clean W(110), reaction Si(nBu)(OH)3 → C4H11O3Si* + H* (by O-H scission; Si(nBu)(OH)3 = butyltrihydroxysilane), 1.13 nm² cell, gas at 10 Pa by transition-state theory on r²SCAN+rVV10 (remark: this method missed its lab check on sticking probabilities; the adsorbed molecule has a nearly broken bond; with estimated vibrations) => Arrhenius activation energy of the reaction from the adsorbed state at 250 °C 0.56 eV, log10(A / s⁻¹) for the reaction from the adsorbed state at 250 °C 13.4, log10 of the first-order rate constant for reaction of the adsorbed species, in s⁻¹, at 250 °C 8.1
NH-functionalized TiN(111) with all sites of the next N plane taken by NH, reaction N-H* + Ru(EtCp)2 → N-Ru(EtCp)* + EtCpH (Ru(EtCp)2 = bis(ethylcyclopentadienyl)ruthenium), 0.93 nm² cell, gas at 10 Pa by transition-state theory on optB88-vdW//r²SCAN+rVV10 (remark: r2SCAN+rVV10 missed its lab check on sticking probabilities; a structure isn't fully relaxed; crowded by its periodic images; the path was followed in a higher electronic state) => Arrhenius activation energy of the reaction from the adsorbed state at 250 °C 2.92 eV, log10 of the first-order rate constant for reaction of the adsorbed species, in s⁻¹, at 250 °C -14.3, log10 of the back-reaction rate constant in s⁻¹ at 250 °C 2.5, decadic logarithm of the reaction probability per incident molecule at 250 °C -21.4
bare Ru(0001), reaction Hf(NMe2)4 → C8H23HfN4* + H* (by C-H scission; Hf(NMe2)4 = tetrakis(dimethylamido)hafnium) at a full inhibitor layer of butanal (bound by butanal → C4H7O* + ½ H2; 3.8 per nm²), less one molecule per cell,, 1.57 nm² cell, gas at 10 Pa by transition-state theory on optB88-vdW//r²SCAN+rVV10 (remark: not checked against measurements; with estimated vibrations) => Arrhenius activation energy of the reaction from the adsorbed state at 250 °C 0.47 eV, log10 of the first-order rate constant for reaction of the adsorbed species, in s⁻¹, at 250 °C 8.5, log10 of the back-reaction rate constant in s⁻¹ at 250 °C 7.8, decadic logarithm of the reaction probability per incident molecule at 250 °C -5.7
a-SiO2 (4.1 OH/nm²), reaction [C8H10O2Si]H* + RuO4 → [C8H10O2Si]ORuO2(OH)* at a full inhibitor layer of trimethoxy(phenyl)silane (bound by SiPh(OMe)3 + H* → SiC8H11O2* + CH4O; 2.1 per nm²), 1.45 nm² cell, gas at 10 Pa by transition-state theory on HSE06-D3(BJ)//r²SCAN+rVV10 (remark: not checked against measurements; its electronic state is in doubt; one patch of a glass that a learned potential made; the slab has a lower form; with estimated vibrations) => Arrhenius activation energy of the reaction from the adsorbed state at 250 °C 0.68 eV, log10 of the first-order rate constant for reaction of the adsorbed species, in s⁻¹, at 250 °C 4.8, log10 of the back-reaction rate constant in s⁻¹ at 250 °C -12.0, decadic logarithm of the reaction probability per incident molecule at 250 °C -6.5
a-Al2O3 (7.2 OH/nm²), reaction O-H* + MoO2Cl2 → O-MoO2Cl* + HCl at a full inhibitor layer of (dimethylamino)trimethylsilane (bound by SiMe3(NMe2) + H* → SiC3H9* + C2H7N; 2.7 per nm²), less one molecule per cell,, 1.11 nm² cell, gas at 10 Pa by transition-state theory on r²SCAN+rVV10 (remark: not checked against measurements; one patch of a glass that a learned potential made; the slab has a lower form; with estimated vibrations) => Arrhenius activation energy of the reaction from the adsorbed state at 400 °C 0.72 eV, log10(A / s⁻¹) for the reaction from the adsorbed state at 400 °C 13.2, log10 of the first-order rate constant for reaction of the adsorbed species, in s⁻¹, at 400 °C 7.8, log10 of the back-reaction rate constant in s⁻¹ at 400 °C 10.6, decadic logarithm of the reaction probability per incident molecule at 400 °C 0.0
NH2/NH-terminated amorphous Si3N4 (4.3 NH2/nm², 4.3 NH/nm²), reaction Ru(chd)(CO)3 → RuC9H8O3(NH2)* (in which the surface's Si-N bond parts, with what it took from the surface in brackets; Ru(chd)(CO)3 = tricarbonyl(1,3-cyclohexadiene)ruthenium) at a full inhibitor layer of acetic acid (bound by AcOH + NH2* → C2H3O2* + NH3; 4.3 per nm²), less one molecule per cell,, 1.16 nm² cell, gas at 10 Pa by transition-state theory on rev-vdW-DF2//r²SCAN+rVV10 (remark: not checked against measurements; its edge-sharing tetrahedra may be unusually reactive; one patch of a glass that a learned potential made; the slab has a lower form; with estimated vibrations) => Arrhenius activation energy of the reaction from the adsorbed state at 250 °C 1.35 eV, log10 of the first-order rate constant for reaction of the adsorbed species, in s⁻¹, at 250 °C -2.1, log10 of the back-reaction rate constant in s⁻¹ at 250 °C -0.8, log10 of the gross forward rate per site in s⁻¹ at 250 °C, not corrected for the reverse reaction -11.0
a-HfO2 (6.7 OH/nm²), reaction O-H* + HfCp2Me2 → O-Hf(C5H5)2Me* + CH4 (HfCp2Me2 = bis(cyclopentadienyl)dimethylhafnium) at a full inhibitor layer of butanethiol (bound by BuSH + OH* → C4H9S* + H2O; 3.3 per nm²), less one molecule per cell,, 1.19 nm² cell, gas at 10 Pa by transition-state theory on optB88-vdW//r²SCAN+rVV10 (remark: not checked against measurements; from a constrained structure, not a true saddle; one patch of a glass that a learned potential made; the top may be a constrained point on the way into the layer; with estimated vibrations) => Arrhenius activation energy of the reaction from the adsorbed state at 250 °C 0.44 eV, log10 of the first-order rate constant for reaction of the adsorbed species, in s⁻¹, at 250 °C 7.1, log10 of the back-reaction rate constant in s⁻¹ at 250 °C -11.8, decadic logarithm of the reaction probability per incident molecule at 250 °C -1.8
clean Cu(110), reaction SiMe3(NMe2) → C5H14NSi* + H* (by C-H scission; SiMe3(NMe2) = (dimethylamino)trimethylsilane), 1.08 nm² cell, gas at 10 Pa by transition-state theory on optB88-vdW//r²SCAN+rVV10 (remark: r2SCAN+rVV10 missed its lab check on sticking probabilities) => Arrhenius activation energy of the reaction from the adsorbed state at 250 °C 1.02 eV, log10 of the first-order rate constant for reaction of the adsorbed species, in s⁻¹, at 250 °C 2.2, log10 of the back-reaction rate constant in s⁻¹ at 250 °C 4.2, decadic logarithm of the reaction probability per incident molecule at 250 °C -6.6